Computed values

* monoclinic InGa2Al3N6 (Cm), (010) in-plane biaxial strain of +1.2%: PET-OMat-S (machine-learned potential) energy relative to the unstrained cell 3.646 meV/atom, mean in-plane stress, positive in tension 4.141 GPa
* rhombohedral ordered HTa0.5Nb0.5O3 (R-3): PBE density 6.801 g/cm³, mean distance to the nearest neighbour 1.575 Å, lattice constant a 4.674 Å, lattice constant c 14.40 Å, mean distance from the H site to its 3 nearest neighbours 1.468 Å
* rutile NbO2 (P42/mnm): PBE+rVV10L density of states within about 0.2 eV of the Fermi level 0.522 states/eV per atom
* monoclinic ordered Ge0.4Si0.6 (C2/m), (001) in-plane biaxial strain of +1.2%: GFN1-xTB (tight binding) (remark: doubtful) mean electron mass 0.31 electron masses